First-principles data

TaVS<sub>5</sub> (space group Pmm2, orthorhombic), external pressure of 3 GPa
functional: SevenNet-l3i5 (machine-learned potential)
remark: doubtful
volume per atom: 19.8 Å^3/atom

Hg<sub>2</sub>ZnTe<sub>3</sub> (space group Imm2, orthorhombic)
functional: LDA
modulus of rigidity (Hill average): 17.97 GPa
VRH Young's modulus: 48.10 GPa
Hill-averaged Poisson ratio: 0.338
polycrystalline longitudinal elastic wave velocity v<sub>l</sub>: 3.115 km s⁻¹
transverse acoustic velocity v<sub>T</sub> in polycrystalline form: 1.540 km s⁻¹
elastic Debye temperature θ<sub>D</sub>: 163.8 K